Computed values

| Formula | System | Method | Remark | E_act (adsorbed reactants → TS) [eV] | Transition state energy ETS referenced to the non-interacting reactants [eV] | Ea,rev (from adsorbed products) [eV] |
|---|---|---|---|---|---|---|
| monoclinic ZrO2(-111) bearing 4.5 bridging OH per nm² (hydroxylated) | reaction O-H* + Sn(NMe2)4 → O-Sn(NMe2)3* + HNMe2 (first ligand exchange), 1.33 nm² cell | HSE06-D3(BJ)//r2SCAN+rVV10 | r2SCAN+rVV10 missed its lab check on barriers | 0.07 | -2.31 | 0.18 |